With r2SCAN+rVV10, we obtain for barium calcium indium arsenide (Ba2CaIn2As4) (space group No. 12) a C46 of 2.3 GPa.

With r2SCAN, we obtain for CoAsTe (space group P21/c) a C11 of 226 GPa, a C12 of 47.0 GPa, a C13 of 50.6 GPa, a C22 of 267 GPa, a C23 of 43.5 GPa and a C33 of 238 GPa.